Computed values

[optB86b-vdW] Ac2SnAt2, free-standing 2D crystal: electron affinity = 4.1 eV
[r²SCAN] trigonal TaAlN2(11-20) surface [P3m1], thickness t = 9.3 Å: electron affinity = 3.2 eV
[r²SCAN] monoclinic Mn3ReO6(010) surface [P21/c], thickness t = 10.5 Å (remark: not the ground state; doubtful): electron affinity = 4.8 eV
[HISS] rhombohedral BaBi2O4 [R-3m], free-standing 2D crystal, 3-layer: electron affinity = 1.7 eV